DFT results

Within r2SCAN-D4//ωB97X-D3(BJ) (ωB97X-V for some structures), gas-phase ligand exchange between WF6 and In(CH3)3 to form W(CH3)F5 and In(CH3)2F (remark: not checked against measurements; the saddle lies below the separated products) is found to have an activation enthalpy at 298 K relative to the separated reactants on the singlet surface of 40.2 kJ/mol.

gas-phase ligand exchange between TiH2Br2 and AlH3 to form TiH3Br and AlH2Br was studied in collision-limit rate theory on r2SCAN-D4//ωB97X-D3(BJ) (remark: not checked against measurements; no saddle was found, and the real rate may be far lower; the pair may lose H2 instead; one step's saddle wasn't found in DFT; the pair may be trapped as a complex), where its upper bound on log10 k_HPL at 100 °C (k in cm³/molecule/s) equals -16.3, its upper bound on log10 k_HPL at 200 °C (k in cm³/molecule/s) equals -14.7, its upper bound on log10 k_HPL at 300 °C (k in cm³/molecule/s) equals -13.6 and its upper bound on log10 k_HPL at 400 °C (k in cm³/molecule/s) equals -12.8.

the aqueous oxidation of the Si-Si bond of Si(NH2)3-SiH3 (a cluster model of silicon-rich nitride) by HO2⁻ (3 further explicit waters, etchant at 1 mol/L, multistep oxidation) was studied in ωB97M-V/SMD//B3LYP-D4 (remark: this method missed its lab check; the change with temperature is unreliable), where its Gibbs free energy barrier at 80 °C (largest rise from the reactants or any preceding minimum) equals 48.4 kJ/mol and its log10 k (Eyring, per bond, k in s⁻¹, 80 °C, 1 M etchant) equals 5.7.

Within HSE06, an interface-adjacent H interstitial at the coherent Al0.25Ga0.75As/GaAs(001) heterointerface (7.0 Å into the GaAs from interface 2, bonded to 1 As + 1 Ga at charge +1, bonded to 1 Ga at charge -1) (remark: one site in one model; this method missed its lab check) is found to have a Fermi contact coupling of 75As at the atom carrying the most spin, charge state 0 of 304.0 MHz.